DFT results

1. thenardite (Na2SO4), (001) slab, 15.6 Å thin film: MACE-MPA-0 (machine-learned potential) surface energy γ 0.34 J m-2
2. Ge2N2O(010) surface in #36, 11.7 Å thin film: DFT (PBE) surface energy γ 1.45 J m-2
3. WC-type MoP(11-20) surface, 14.6 Å thin film: RPBE (remark: doubtful: it includes the strain energy of another functional's geometry) surface energy γ 2.26 J m-2
4. TiP-type HfAs(11-20) surface, 9.4 Å thin film: DFT (PBEsol) surface energy γ 1.67 J m-2
5. Ru2TaTi(110) surface in #225, 8.8 Å thin film: PET-OMat-S (machine-learned potential) surface energy γ 2.14 J m-2
6. ordered NiGe0.5Si0.5(010) surface in #26, 5.7 Å thin film: revPBE (remark: doubtful: it includes the strain energy of another functional's geometry) surface energy γ 1.88 J m-2
7. AuCuSn2 in Pnnm, (001) surface, 4.3 Å film: SevenNet-l3i5 (machine-learned potential) surface energy γ 0.55 J m-2
8. AgNiAl in I4mm, (110) surface, 4.2 Å film: optB88-vdW (remark: doubtful: it includes the strain energy of another functional's geometry) surface energy γ 1.40 J m-2
9. monoclinic Ga2S3(010) surface, 13.1 Å thin film: DFT (PBE) surface energy γ 0.41 J m-2
10. Mg3Cd2O5 in Immm, (010) surface, 8.9 Å film: DFT (PBEsol) surface energy γ 0.76 J m-2
11. NiMoSi(110) surface in #216, 4.0 Å thin film: DFT (PBE) surface energy γ 1.70 J m-2
12. alpha-cristobalite-like CO2 in P41212, (001) surface, 4.2 Å film: DFT (PBEsol) surface energy γ -0.44 J m-2
13. LaAu in Pm-3m, (110) surface, 5.3 Å film: DFT (PBE) (remark: doubtful: it includes the strain energy of another functional's geometry) surface energy γ 0.89 J m-2
14. AlInAsSb(11-20) surface in #160, 6.5 Å thin film: PBE+D3 (remark: doubtful: it includes the strain energy of another functional's geometry) surface energy γ 0.71 J m-2
15. Ni2MgP(100) surface in #62, 16.0 Å thin film: r2SCAN meta-GGA (remark: doubtful: it includes the strain energy of another functional's geometry) surface energy γ 1.54 J m-2
16. Ti2MnCo in P4/mmm, (110) surface, 8.4 Å film: MACE-MPA-0 (machine-learned potential) surface energy γ 2.25 J m-2
17. SnSrS3(010) surface in #62, 3.9 Å thin film: DFT (PBEsol) surface energy γ 0.29 J m-2
18. Cd3SSeTe(11-20) surface in #156, 8.7 Å thin film: DFT (PBEsol) surface energy γ 0.28 J m-2
19. AlSc2N3(001) surface in #71, 13.7 Å thin film: DFT (PBE) surface energy γ 2.60 J m-2
20. ordered Hf0.5Zr0.5O2(100) surface in #59, 7.2 Å thin film: DFT (PBEsol) (remark: doubtful: it includes the strain energy of another functional's geometry) surface energy γ 1.24 J m-2
21. ZrTiSi4 in Amm2, (010) surface, 7.2 Å film: MACE-MPA-0 (machine-learned potential) surface energy γ 1.96 J m-2
22. Cu3Au-type Cu3Pd(111) surface, 8.4 Å thin film: DFT (PBE) (remark: doubtful: it includes the strain energy of another functional's geometry) surface energy γ 1.25 J m-2
23. PdCo2(11-20) surface in #164, 6.6 Å thin film: RPBE (remark: doubtful: it includes the strain energy of another functional's geometry) surface energy γ 1.85 J m-2
24. SiO2(010) surface in #33, 14.2 Å thin film: PET-OMat-S+D3(BJ) (machine-learned potential) surface energy γ 2.07 J m-2 [experimental value: SiO2 (amorphous): mean surface energy = 0.26 J/m² (siloxane (Si-O-Si) surface)]
25. γ-AlTi(110) surface in #123, 12.0 Å thin film: r2SCAN meta-GGA (remark: doubtful: it includes the strain energy of another functional's geometry) surface energy γ 1.77 J m-2
26. MoW2Nb(010) surface in #44, 6.8 Å thin film: PET-OMAD-S (machine-learned potential) surface energy γ 3.13 J m-2
27. ordered Ta0.5Nb0.5N(11-20) surface in #187, 4.4 Å thin film: DFT (PBE) (remark: doubtful: it includes the strain energy of another functional's geometry) surface energy γ 3.19 J m-2
28. scheelite-type MoSrO4(001) surface, 9.1 Å thin film: DFT (PBE) surface energy γ 0.38 J m-2
29. InGaAs2 in Pmn21, (100) surface, 4.2 Å film: LAK (remark: doubtful: it includes the strain energy of another functional's geometry) surface energy γ 0.48 J m-2
30. Zr2TiN3 in P-3m1, (10-10) surface, 5.5 Å film: SevenNet-l3i5 (machine-learned potential) surface energy γ 2.10 J m-2
31. Al6CuRu2(100) surface in #12, 4.2 Å thin film: WC (remark: doubtful: it includes the strain energy of another functional's geometry) surface energy γ 1.73 J m-2
32. ordered ReSi0.5Ge0.5(100) surface in #4, 14.5 Å thin film: DFT (PBEsol) surface energy γ 2.16 J m-2